reaction Co(acac)2* → Co(CH3C(O)CC(CH3)O)(acac)* + H* on Co/Si-terminated CoSi2(110), acac: acetylacetonate
functional: harmonic transition-state theory on r2SCAN+rVV10//rev-vdW-DF2
remark: the same calculation in rev-vdW-DF2 missed its lab check on barriers; may be bound too weakly, as this method favours another spin
log10 of the forward rate constant in s⁻¹ (200 °C): 0.4
log10 of the forward rate constant in s⁻¹ (300 °C): 2.8
log10 of the forward rate constant in s⁻¹ (400 °C): 4.5
log10 of the backward rate constant in s⁻¹ (300 °C, per site at unit coverages): 6.7
log10 of the reaction probability per collision from the gas (300 °C): 0.0

reaction H₂O* + F* → HF* + OH* on Ru(0001) precovered with 11.8 F per nm², surface cell area 1.02 nm²
functional: harmonic transition-state theory on optB88-vdW//rev-vdW-DF2
remark: the same calculation in rev-vdW-DF2 missed its lab check on clean surfaces' barriers
log10 of the forward rate constant in s⁻¹ (200 °C, per site at unit coverages): 2.4
log10 of the forward rate constant in s⁻¹ (300 °C, per site at unit coverages): 4.2
log10 of the forward rate constant in s⁻¹ (400 °C, per site at unit coverages): 5.5